Ta3V(PO4)6 [P1]
functional: r2SCAN+U
O 2p electron count per atom (filled states): 5.0
barycentre of the filled part of the O 2p band referenced to the valence band edge E<sub>v</sub>: -4.91 eV

La<sub>3</sub>RhAl<sub>3</sub>Si<sub>2</sub> [P-62m]
functional: r2SCAN
Al 3p electron count per atom (filled states): 2.0
Al 3p-band center vs. E<sub>F</sub> (occupied states): -3.00 eV
Si 3p electron count per atom (filled states): 2.9
Si 3p-band center vs. E<sub>F</sub> (occupied states): -2.31 eV

LuFe4Cm3O12 [Pm]
functional: r2SCAN+U
Cm 6d orbital occupancy per atom: 1.2
centroid of the occupied Cm 6d PDOS (VBM set to zero): -3.33 eV
Cm 5f orbital occupancy per atom: 7.1
centroid of the occupied Cm 5f PDOS (VBM set to zero): -0.82 eV
O 2p electron count per atom (filled states): 5.0
barycentre of the filled part of the O 2p band referenced to the valence band edge E<sub>v</sub>: -2.72 eV

Sc<sub>3</sub>GaS [Pnma]
functional: r2SCAN
S 3p electron count per atom (filled states): 4.6
S 3p-band center vs. E<sub>F</sub> (occupied states): -5.49 eV

CsScGeCl<sub>6</sub> [P312]
functional: r2SCAN+rVV10
Cs 5p electron count per atom (filled states): 6.0
barycentre of the filled part of the Cs 5p band referenced to the valence band edge E<sub>v</sub>: -6.89 eV
Sc 3d electron count per atom (filled states): 1.5
Ge 4s electron count per atom (filled states): 2.0
barycentre of the filled part of the Ge 4s band referenced to the valence band edge E<sub>v</sub>: -5.30 eV
Ge 4p electron count per atom (filled states): 1.5

V2Ni3Pd [Pmm2]
functional: r2SCAN
V 3d electron count per atom (filled states): 3.9
V 3d-band center vs. E<sub>F</sub> (occupied states): -2.14 eV
Ni 3d electron count per atom (filled states): 8.8
Ni 3d-band center vs. E<sub>F</sub> (occupied states): -2.15 eV
Pd 4d electron count per atom (filled states): 9.2
Pd 4d-band center vs. E<sub>F</sub> (occupied states): -3.96 eV

Sr<sub>3</sub>Pt<sub>7</sub>Au<sub>2</sub> [R-3m]
functional: r2SCAN
Pt 5d electron count per atom (filled states): 9.2
Pt 5d-band center vs. E<sub>F</sub> (occupied states): -3.02 eV
Au 5d electron count per atom (filled states): 9.7
Au 5d-band center vs. E<sub>F</sub> (occupied states): -4.54 eV

Tl<sub>3</sub>Zn<sub>2</sub>MnF<sub>9</sub> [P-3m1]
functional: r2SCAN+U
Tl 6s electron count per atom (filled states): 1.9
barycentre of the filled part of the Tl 6s band referenced to the valence band edge E<sub>v</sub>: -2.73 eV
Tl 6p electron count per atom (filled states): 0.5
barycentre of the filled part of the Tl 6p band referenced to the valence band edge E<sub>v</sub>: -4.23 eV
Zn 3d electron count per atom (filled states): 10
barycentre of the filled part of the Zn 3d band referenced to the valence band edge E<sub>v</sub>: -4.62 eV

LaNiGa [Pnma]
functional: r2SCAN
Ga 4s electron count per atom (filled states): 1.2
Ga 4s-band center vs. E<sub>F</sub> (occupied states): -6.43 eV
Ga 4p electron count per atom (filled states): 2.2
Ga 4p-band center vs. E<sub>F</sub> (occupied states): -2.21 eV

SrCaB<sub>12</sub> [P4/mmm]
functional: r2SCAN
B 2p electron count per atom (filled states): 2.5
B 2p-band center vs. E<sub>F</sub> (occupied states): -4.48 eV

Zr<sub>2</sub>CuSi [P2<sub>1</sub>/m]
functional: r2SCAN
Zr 4d electron count per atom (filled states): 3.1
Zr 4d-band center vs. E<sub>F</sub> (occupied states): -1.68 eV
Cu 3d electron count per atom (filled states): 9.6
Cu 3d-band center vs. E<sub>F</sub> (occupied states): -3.63 eV
Si 3p electron count per atom (filled states): 3.2
Si 3p-band center vs. E<sub>F</sub> (occupied states): -2.76 eV

RbTl<sub>2</sub>VF<sub>6</sub> [P2<sub>1</sub>/c]
functional: r2SCAN+U
Rb 4p electron count per atom (filled states): 5.9
barycentre of the filled part of the Rb 4p band referenced to the valence band edge E<sub>v</sub>: -10.22 eV
Tl 6s electron count per atom (filled states): 1.9
barycentre of the filled part of the Tl 6s band referenced to the valence band edge E<sub>v</sub>: -4.03 eV
Tl 6p electron count per atom (filled states): 0.4
barycentre of the filled part of the Tl 6p band referenced to the valence band edge E<sub>v</sub>: -4.66 eV

Rb4 Te8 U1 Y3 [R-3m]
functional: r2SCAN+rVV10
Te 5s electron count per atom (filled states): 1.7
barycentre of the filled part of the Te 5s band referenced to the valence band edge E<sub>v</sub>: -11.19 eV
Te 5p electron count per atom (filled states): 4.8
barycentre of the filled part of the Te 5p band referenced to the valence band edge E<sub>v</sub>: -2.82 eV

Bi<sub>2</sub>Ta<sub>6</sub>O<sub>19</sub> [P6<sub>3</sub>/mcm]
functional: r2SCAN
Bi 6s electron count per atom (filled states): 1.5
Bi 6s-band center vs. E<sub>F</sub> (occupied states): -8.74 eV
Bi 6p electron count per atom (filled states): 1.1
Bi 6p-band center vs. E<sub>F</sub> (occupied states): -4.81 eV
Ta 5d electron count per atom (filled states): 2.3
Ta 5d-band center vs. E<sub>F</sub> (occupied states): -4.74 eV

Ag3P11 [Cm]
functional: r2SCAN
Ag 4d electron count per atom (filled states): 9.8
barycentre of the filled part of the Ag 4d band referenced to the valence band edge E<sub>v</sub>: -4.59 eV
P 3p electron count per atom (filled states): 3.5
barycentre of the filled part of the P 3p band referenced to the valence band edge E<sub>v</sub>: -4.71 eV

Au<sub>2</sub>SiSb [R-3m]
functional: r2SCAN
Au 5d electron count per atom (filled states): 9.5
Au 5d-band center vs. E<sub>F</sub> (occupied states): -5.24 eV
Si 3p electron count per atom (filled states): 2.9
Si 3p-band center vs. E<sub>F</sub> (occupied states): -4.01 eV
Sb 5s electron count per atom (filled states): 1.9
Sb 5s-band center vs. E<sub>F</sub> (occupied states): -9.17 eV

Rh<sub>4</sub>Sn<sub>3</sub>Si [Pm]
functional: r2SCAN
Si 3p electron count per atom (filled states): 2.5
Si 3p-band center vs. E<sub>F</sub> (occupied states): -3.67 eV

Au4BiSb3 [Pm-3m]
functional: r2SCAN
Au 5d electron count per atom (filled states): 9.6
Au 5d-band center vs. E<sub>F</sub> (occupied states): -4.81 eV
Bi 6s electron count per atom (filled states): 1.9
Bi 6s-band center vs. E<sub>F</sub> (occupied states): -11.16 eV
Bi 6p electron count per atom (filled states): 3.2
Bi 6p-band center vs. E<sub>F</sub> (occupied states): -3.49 eV

AgIn<sub>2</sub>Ga<sub>9</sub> [P4/mmm]
functional: r2SCAN
Ag 4d electron count per atom (filled states): 9.7
Ag 4d-band center vs. E<sub>F</sub> (occupied states): -5.62 eV
In 5s electron count per atom (filled states): 1.2
In 5s-band center vs. E<sub>F</sub> (occupied states): -4.54 eV
In 5p electron count per atom (filled states): 1.6
In 5p-band center vs. E<sub>F</sub> (occupied states): -3.81 eV

BiTi<sub>8</sub>O<sub>7</sub> [Cmmm]
functional: r2SCAN
O 2p electron count per atom (filled states): 4.9
O 2p-band center vs. E<sub>F</sub> (occupied states): -6.73 eV

C<sub>9</sub>H<sub>7</sub>NS [P2<sub>1</sub>2<sub>1</sub>2<sub>1</sub>]
functional: r2SCAN+rVV10
C 2p electron count per atom (filled states): 2.8
barycentre of the filled part of the C 2p band referenced to the valence band edge E<sub>v</sub>: -4.79 eV
H 1s electron count per atom (filled states): 0.7
barycentre of the filled part of the H 1s band referenced to the valence band edge E<sub>v</sub>: -6.04 eV
N 2p electron count per atom (filled states): 3.6
barycentre of the filled part of the N 2p band referenced to the valence band edge E<sub>v</sub>: -3.46 eV

La<sub>3</sub>RhPd<sub>2</sub>In<sub>2</sub>Sn [Amm2]
functional: r2SCAN
Pd 4d electron count per atom (filled states): 9.2
Pd 4d-band center vs. E<sub>F</sub> (occupied states): -3.29 eV
In 5s electron count per atom (filled states): 1.1
In 5s-band center vs. E<sub>F</sub> (occupied states): -5.52 eV
In 5p electron count per atom (filled states): 2.0
In 5p-band center vs. E<sub>F</sub> (occupied states): -2.16 eV

Fr2RbNbTe4 [I-42m]
functional: r2SCAN+rVV10
Rb 4p electron count per atom (filled states): 6.0
barycentre of the filled part of the Rb 4p band referenced to the valence band edge E<sub>v</sub>: -10.97 eV
Nb 4d electron count per atom (filled states): 4.0
barycentre of the filled part of the Nb 4d band referenced to the valence band edge E<sub>v</sub>: -1.66 eV
Te 5s electron count per atom (filled states): 1.8
barycentre of the filled part of the Te 5s band referenced to the valence band edge E<sub>v</sub>: -9.74 eV

Ti<sub>3</sub>Ta<sub>2</sub>Mo<sub>3</sub> [Immm]
functional: r2SCAN
Ti 3d electron count per atom (filled states): 2.8
Ti 3d-band center vs. E<sub>F</sub> (occupied states): -1.43 eV
Ta 5d electron count per atom (filled states): 4.0
Ta 5d-band center vs. E<sub>F</sub> (occupied states): -1.91 eV
Mo 4d electron count per atom (filled states): 5.5
Mo 4d-band center vs. E<sub>F</sub> (occupied states): -1.77 eV

Sr<sub>2</sub>Cu<sub>2</sub>Ga<sub>3</sub> [C2/m]
functional: r2SCAN
Cu 3d electron count per atom (filled states): 9.8
Cu 3d-band center vs. E<sub>F</sub> (occupied states): -3.19 eV
Ga 4s electron count per atom (filled states): 1.3
Ga 4s-band center vs. E<sub>F</sub> (occupied states): -6.52 eV
Ga 4p electron count per atom (filled states): 2.8
Ga 4p-band center vs. E<sub>F</sub> (occupied states): -2.55 eV

CsBaAs<sub>3</sub> [C2/m]
functional: r2SCAN+rVV10
Cs 5p electron count per atom (filled states): 5.9
barycentre of the filled part of the Cs 5p band referenced to the valence band edge E<sub>v</sub>: -9.69 eV
Ba 5p electron count per atom (filled states): 6.0
barycentre of the filled part of the Ba 5p band referenced to the valence band edge E<sub>v</sub>: -13.63 eV
As 4s electron count per atom (filled states): 1.7
barycentre of the filled part of the As 4s band referenced to the valence band edge E<sub>v</sub>: -10.59 eV

Sr<sub>2</sub>Rh<sub>2</sub>Br [P6<sub>3</sub>/mmc]
functional: r2SCAN+rVV10
Rh 4d electron count per atom (filled states): 8.5
Rh 4d-band center vs. E<sub>F</sub> (occupied states): -2.48 eV
Br 4p electron count per atom (filled states): 5.7
Br 4p-band center vs. E<sub>F</sub> (occupied states): -5.51 eV

C<sub>4</sub>H<sub>8</sub>N<sub>2</sub>O<sub>4</sub> [Pbca]
functional: r2SCAN+rVV10
C 2p electron count per atom (filled states): 2.2
barycentre of the filled part of the C 2p band referenced to the valence band edge E<sub>v</sub>: -5.86 eV
H 1s electron count per atom (filled states): 0.6
barycentre of the filled part of the H 1s band referenced to the valence band edge E<sub>v</sub>: -6.14 eV
O 2p electron count per atom (filled states): 4.7
barycentre of the filled part of the O 2p band referenced to the valence band edge E<sub>v</sub>: -3.10 eV

C<sub>5</sub>H<sub>10</sub>CuO<sub>6</sub> [P2<sub>1</sub>]
functional: r2SCAN+rVV10
O 2p electron count per atom (filled states): 4.8
barycentre of the filled part of the O 2p band referenced to the valence band edge E<sub>v</sub>: -4.20 eV

La<sub>2</sub>Ni<sub>4</sub>BiSb<sub>3</sub> [P-4m2]
functional: r2SCAN
Sb 5p electron count per atom (filled states): 3.6
Sb 5p-band center vs. E<sub>F</sub> (occupied states): -3.64 eV

pseudocubic Si<sub>3</sub>P<sub>4</sub> [P-43m]
functional: r2SCAN
Si 3p electron count per atom (filled states): 2.5
P 3p electron count per atom (filled states): 3.7
barycentre of the filled part of the P 3p band referenced to the valence band edge E<sub>v</sub>: -3.55 eV

Rb3BiSc2Se6 [C2/m]
functional: r2SCAN+rVV10
Rb 4p electron count per atom (filled states): 6.0
barycentre of the filled part of the Rb 4p band referenced to the valence band edge E<sub>v</sub>: -10.80 eV
Bi 6s electron count per atom (filled states): 2.0
barycentre of the filled part of the Bi 6s band referenced to the valence band edge E<sub>v</sub>: -9.81 eV
Bi 6p electron count per atom (filled states): 2.2
Sc 3d electron count per atom (filled states): 1.6